[scalar-relativistic LDA] free pair of neutral strontium and iridium atoms, lowest state identified, atoms colliding head-on, vs. initial relative kinetic energy (remark: not checked against measurements; lacks spin-orbit coupling, which matters here): classical turning point at 1 eV = 1.741 Å, classical turning point at 3 eV = 1.687 Å, classical turning point at 10 eV = 1.567 Å, classical turning point at 30 eV = 1.397 Å, classical turning point at 100 eV = 1.166 Å
[scalar-relativistic PBE0] free pair of neutral yttrium and lanthanum atoms, lowest state identified, atoms colliding head-on, vs. initial relative kinetic energy (remark: not checked against measurements): classical turning point at 1000 eV = 0.704 Å, classical turning point at 3000 eV = 0.504 Å
[scalar-relativistic r²SCAN] an isolated pair of neutral Co and Pb atoms, lowest electronic state found, head-on collision, by centre-of-mass energy (remark: not checked against measurements; r2SCAN's free Co atom has a configuration that isn't the lowest in CCSD(T); lacks spin-orbit coupling, which matters here): classical turning point at 1 eV = 1.901 Å, classical turning point at 3 eV = 1.813 Å, classical turning point at 10 eV = 1.640 Å, classical turning point at 30 eV = 1.414 Å, classical turning point at 100 eV = 1.144 Å
[scalar-relativistic MP2] free pair of neutral rhodium and lanthanum atoms, lowest state identified, atoms colliding head-on, vs. initial relative kinetic energy (remark: not checked against measurements): classical turning point at 30 eV = 1.397 Å, classical turning point at 100 eV = 1.183 Å, classical turning point at 300 eV = 0.967 Å
[scalar-relativistic ωB97M-V] an isolated pair of neutral Ne and Rb atoms, lowest electronic state found, head-on collision, by centre-of-mass energy (remark: not checked against measurements): classical turning point at 1000 eV = 0.4568 Å, classical turning point at 3000 eV = 0.2985 Å
[scalar-relativistic CCSD(T)] free pair of neutral copper and ruthenium atoms, lowest state identified, atoms colliding head-on, vs. initial relative kinetic energy (remark: not checked against measurements): classical turning point at 1 eV = 1.817 Å, classical turning point at 3 eV = 1.710 Å, classical turning point at 300 eV = 0.817 Å, classical turning point at 1000 eV = 0.607 Å, classical turning point at 3000 eV = 0.4339 Å
[scalar-relativistic ωB97M-V] free pair of neutral oxygen and tungsten atoms, lowest state identified, atoms colliding head-on, vs. initial relative kinetic energy (remark: not checked against measurements; lacks spin-orbit coupling, which matters here): classical turning point at 1 eV = 1.293 Å, classical turning point at 3 eV = 1.263 Å, classical turning point at 10 eV = 1.186 Å, classical turning point at 30 eV = 1.057 Å, classical turning point at 100 eV = 0.864 Å
[scalar-relativistic ωB97M-V] free pair of neutral molybdenum and antimony atoms, lowest state identified, atoms colliding head-on, vs. initial relative kinetic energy (remark: not checked against measurements): classical turning point at 1 eV = 2.042 Å, classical turning point at 3 eV = 1.941 Å, classical turning point at 10 eV = 1.758 Å, classical turning point at 30 eV = 1.527 Å, classical turning point at 100 eV = 1.224 Å, classical turning point at 300 eV = 0.954 Å
[scalar-relativistic LDA] free pair of neutral phosphorus and tungsten atoms, lowest state identified, atoms colliding head-on, vs. initial relative kinetic energy (remark: not checked against measurements): classical turning point at 1000 eV = 0.570 Å, classical turning point at 3000 eV = 0.4017 Å
[scalar-relativistic ωB97M-V] free pair of neutral chromium and xenon atoms, lowest state identified, atoms colliding head-on, vs. initial relative kinetic energy (remark: not checked against measurements): classical turning point at 1 eV = 2.397 Å, classical turning point at 3 eV = 2.089 Å, classical turning point at 10 eV = 1.757 Å, classical turning point at 30 eV = 1.458 Å, classical turning point at 100 eV = 1.142 Å, classical turning point at 300 eV = 0.875 Å
[scalar-relativistic LDA] an isolated pair of neutral Ti and La atoms, lowest electronic state found, head-on collision, by centre-of-mass energy (remark: not checked against measurements): classical turning point at 1 eV = 1.741 Å, classical turning point at 3 eV = 1.683 Å, classical turning point at 10 eV = 1.551 Å, classical turning point at 30 eV = 1.356 Å, classical turning point at 100 eV = 1.094 Å, classical turning point at 300 eV = 0.853 Å
[scalar-relativistic CCSD(T)] free pair of neutral aluminum and tellurium atoms, lowest state identified, atoms colliding head-on, vs. initial relative kinetic energy (remark: not checked against measurements): classical turning point at 3000 eV = 0.3668 Å
[scalar-relativistic Hartree-Fock] free pair of neutral zinc and thallium atoms, lowest state identified, atoms colliding head-on, vs. initial relative kinetic energy (remark: not checked against measurements; lacks spin-orbit coupling, which matters here): classical turning point at 1 eV = 2.358 Å, classical turning point at 3 eV = 2.053 Å, classical turning point at 10 eV = 1.726 Å, classical turning point at 30 eV = 1.442 Å, classical turning point at 100 eV = 1.162 Å
[scalar-relativistic LDA] free pair of neutral aluminum and hafnium atoms, lowest state identified, atoms colliding head-on, vs. initial relative kinetic energy (remark: not checked against measurements; lacks spin-orbit coupling, which matters here): classical turning point at 1 eV = 1.907 Å, classical turning point at 3 eV = 1.779 Å, classical turning point at 10 eV = 1.551 Å, classical turning point at 30 eV = 1.302 Å, classical turning point at 100 eV = 1.025 Å
[scalar-relativistic r²SCAN] free pair of neutral nickel and tellurium atoms, lowest state identified, atoms colliding head-on, vs. initial relative kinetic energy (remark: not checked against measurements): classical turning point at 1 eV = 1.759 Å, classical turning point at 3 eV = 1.689 Å, classical turning point at 10 eV = 1.540 Å, classical turning point at 30 eV = 1.343 Å, classical turning point at 100 eV = 1.091 Å, classical turning point at 300 eV = 0.866 Å
[scalar-relativistic r²SCAN] an isolated pair of neutral He and Os atoms, lowest electronic state found, head-on collision, by centre-of-mass energy (remark: not checked against measurements): classical turning point at 300 eV = 0.4737 Å, classical turning point at 1000 eV = 0.3002 Å, classical turning point at 3000 eV = 0.1842 Å